Calculated properties

Q: What does SCAN give for K2NiF4-type Ca2GeO4 (I4/mmm, No. 139) (biaxial ε_∥ = +1.5%, (100) plane)?
A: The hole conductivity effective mass (directional harmonic mean) is 1.312 m_0, the median optical transition energy is 9.604 eV, the energy relative to the unstrained structure is 5.330 meV/atom and the avg. in-plane stress (+ = tension) is 4.942 GPa.

Task: estimate the r2SCAN meta-GGA result for monoclinic Al2B4As3PSb2 (Cm, No. 8).
Answer: hole conductivity effective mass (directional harmonic mean) 0.251 m_0

Q: What does r2SCAN+rVV10 give for C5H6N2O5 (P-1) (+2.4% biaxial strain in the (001) plane)?
A: The hole conductivity effective mass (directional harmonic mean) is 2.117 m_0.

Task: estimate the AM05 result for tetragonal Nb5LaK2O15 (P4/mbm, No. 127) (biaxial ε_∥ = -3.6%, (001) plane).
Answer: hole conductivity effective mass (directional harmonic mean) 3.544 m_0

Q: What does SG4 give for monoclinic BePb3SSe3 (Cm, No. 8)?
A: The hole conductivity effective mass (directional harmonic mean) is 0.494 m_0.

Task: estimate the r2SCAN+rVV10 result for trigonal SnTiZrS6 (P3m1, No. 156).
Answer: hole conductivity effective mass (directional harmonic mean) 0.913 m_0

Q: What does LMBJ give for orthorhombic Pb2Sr2NaB3N6 (Fmmm, No. 69)?
A: The hole conductivity effective mass (directional harmonic mean) is 0.627 m_0.

Q: What does DFT (PBEsol) give for CsRb3Pd2H8 (P-4) (at 4 GPa) (remark: doubtful)?
A: The hole conductivity effective mass (directional harmonic mean) is 1.818 m_0.

Task: estimate the rev-vdW-DF2 result for dimorphite (As4S3).
Answer: hole conductivity effective mass (directional harmonic mean) 1.224 m_0

Q: What does r2SCAN meta-GGA give for MgZn2Cl6 (C2/m) (remark: doubtful)?
A: The hole conductivity effective mass (directional harmonic mean) is 1.518 m_0.

Task: estimate the r2SCAN+D3(BJ) result for p-chloranil (C6Cl4O2) (biaxial ε_∥ = +0.75%, (001) plane) (remark: doubtful).
Answer: hole conductivity effective mass (directional harmonic mean) 2.765 m_0

Task: estimate the DFT-LDA result for monoclinic AlInTeS2 (Cm, No. 8) (remark: doubtful: the gap is so narrow that the bands may be inverted).
Answer: hole conductivity effective mass (directional harmonic mean) 0.520 m_0

Task: estimate the WC result for orthorhombic HgMg2Se2Te (Cmc21, No. 36).
Answer: hole conductivity effective mass (directional harmonic mean) 0.350 m_0

Q: What does r2SCAN meta-GGA give for orthorhombic TeO2 (Ima2, No. 46) (strained +3% in shear between [001] and [100]) (remark: doubtful)?
A: The hole conductivity effective mass (directional harmonic mean) is 2.127 m_0.

Task: estimate the vdW-DF3-opt1 result for orthorhombic C4H3F2N (Pbca, No. 61) (P = 1 GPa).
Answer: hole conductivity effective mass (directional harmonic mean) 2.135 m_0

Q: What does GLLB-SC give for orthorhombic PtCaO3 (Cmcm, No. 63)?
A: The hole conductivity effective mass (directional harmonic mean) is 2.245 m_0.